tetragonal Ag₃F₄ (I-42d) by r2SCAN meta-GGA → Curie transition temperature 21 K, T_MF 26 K, paramagnetic Curie temperature θ_p 26 K, magnon energy bandwidth 21 meV, spin wave stiffness parameter D_sw 68 meV Å², exchange stiffness coefficient 0.29 pJ/m
hexagonal YCo₄Al (P-6m2) by r2SCAN meta-GGA → spectral reflectance R(λ) at 450 nm 58 %, spectral reflectance R(λ) at 550 nm 61 %, spectral reflectance R(λ) at 633 nm 63 %, spectral reflectance R(λ) at 650 nm 64 %
orthorhombic CsYbGaS₃ (Cmcm) by r²SCAN+rVV10 → spontaneous magnetization 0.011 T, P(E_F) -78 %
tetragonal URuSb₂ (P4/nmm) by r2SCAN meta-GGA → U 6d electron count per atom (filled states) 2.8, U 5f electron count per atom (filled states) 3.0, U 5f-band center vs. E_F (occupied states) -0.90 eV, Ru 4d electron count per atom (filled states) 7.4, Ru 4d-band center vs. E_F (occupied states) -2.51 eV, Sb 5s electron count per atom (filled states) 1.5
hexagonal HoNiP (P6₃/mmc) by r2SCAN meta-GGA → Ho 5d partial density of states at the Fermi level per eV per Ho atom 0.63, Ni 3d partial density of states at the Fermi level per eV per Ni atom 0.35, P 3p partial density of states at the Fermi level per eV per P atom 0.17
MnNb3O6 (C2/m) by r²SCAN+U → elastic constant C44 71.7 GPa, elastic constant C55 86.0 GPa, elastic constant C66 80.8 GPa, elastic constant C15 7.8 GPa, elastic constant C25 -1.4 GPa, elastic constant C35 2.8 GPa
monoclinic manganese tetrachloride (P2/c) by r²SCAN+U+rVV10 → formation energy per atom -0.94 eV per atom
hexagonal Y₃Sc₃IrTe₂ (P-62m) by r2SCAN meta-GGA → Y 4d electron count per atom (filled states) 2.3, Y 4d-band center vs. E_F (occupied states) -2.10 eV, Sc 3d electron count per atom (filled states) 1.8, Sc 3d-band center vs. E_F (occupied states) -1.74 eV, Ir 5d electron count per atom (filled states) 8.0, Ir 5d-band center vs. E_F (occupied states) -3.11 eV
orthorhombic Y₂In₃ (Cmce) by r2SCAN meta-GGA → average volume per atom 26.9 Å³/atom
triclinic Cu₃OF₅ (P-1) by r2SCAN meta-GGA → elastic constant C24 -19.0 GPa, elastic constant C25 3.3 GPa, elastic constant C26 13.5 GPa, elastic constant C34 -20.8 GPa, elastic constant C35 12.5 GPa, elastic constant C36 1.5 GPa
orthorhombic Y₂RuIrZn (Imm2) by r2SCAN meta-GGA → elastic constant C44 24.2 GPa, elastic constant C55 42.0 GPa, elastic constant C66 49.7 GPa
TiOBr (Pmmn) by r²SCAN+U+rVV10 → bulk-to-shear modulus ratio 1.57, speed of sound (longitudinal) 4.30 km s⁻¹, transverse wave speed c_T 2.52 km s⁻¹, Debye velocity 2.80 km s⁻¹, Debye temperature θ_D 313 K, amorphous limit of the lattice thermal conductivity 0.73 W/mK
Au2SnBi (R-3m) by r2SCAN meta-GGA → DOS at the Fermi level 0.43 per eV per atom
Sr2Rh3Sb (P63/mmc) by r2SCAN meta-GGA → λ at the reflectance dip 410 nm, reflectivity at the dip wavelength 44 %
Mg2ScSbO6 (R3) by r²SCAN shifted to the HSE06 gap → refractive index perpendicular to the c axis at 589 nm 1.90, n (E ∥ c, λ = 589 nm) 1.87
tetragonal SrPd₂GeSi (I4mm) by r2SCAN meta-GGA → bulk modulus B 92 GPa